Calculated properties

r2SCAN+rVV10, for its lowest face gives orthorhombic Cu2MgSiSe4 (space group Pmn21, #31) a surface energy γ of 0.34 J/m2 and an ionization potential of the surface of 5.14 eV.